Simulation summary

Crystal; Symmetry; Case; Theory; Remark; Result
ordered Sn0.5Ge0.25Si0.25O2; C2; -; SevenNet-0 (machine-learned potential); -; "VRH shear modulus G 15.12 GPa; polycrystalline Young's modulus (Hill) 30.65 GPa; ω_max(Γ) of the simulation cell 963.4 cm^-1"
ordered AlP0.4As0.6; R3m; neutral arsenic-on-phosphorus antisite (As_P) (site 1 of 2), pure-element reservoirs, 40-atom supercell; PBE; -; energy of formation 0.26 eV
Sc4Zr2TiO12; R-3; -; rigid-ion Morse (force field); -; bulk modulus B 221 GPa
IrPtAl3; P3m1; (11-20) surface, 8.4 Å film; WC; -; work function Φ 4.86 eV
η2-AlCu; -; cobalt incorporated on the copper sublattice (Co_Cu) (site 3 of 3), 1-in-15 replacement; PBE; -; average DOS within approximately ±0.4 eV of the Fermi level 0.213 states/eV per atom
B2 ScAl; Pm-3m; tungsten incorporated on the scandium sublattice (W_Sc), 1-in-16 replacement; AM05; -; average DOS within approximately ±0.4 eV of the Fermi level 0.667 states/eV per atom
TiMoCo; Ima2; (010) surface, 11.7 Å film; r²SCAN; -; calculated electronic band gap 0.00 eV
ordered SnS1.5Se0.5; Cm; 2D sheet, 2L; PBE+D3; doubtful; conduction band minimum below the vacuum level 5.12 eV
Ti2NbAl3; P-3m1; -; PBEsol; -; "a-axis lattice constant 4.508 Å; lattice constant c 5.484 Å; ρ 4.639 g cm⁻³; average nearest-neighbor distance 2.667 Å; minimum interatomic distance 2.629 Å"
GeSi2N4; P21/m; selenium incorporated on the nitrogen sublattice (Se_N) (site 3 of 4), 1-in-16 replacement; LDA; doubtful: it includes the strain energy of another functional's geometry; substitution energy E_sub 4.91 eV
Sn3Se2Te; Immm; neutral selenium-on-tellurium antisite (Se_Te), pure-element reservoirs, 30-atom supercell; r²SCAN; -; energy of formation -0.37 eV
InGa2AlO6; R3; neutral Al-on-In antisite, 40-atom cell, from the pure elements; PBEsol; -; energy of formation -3.37 eV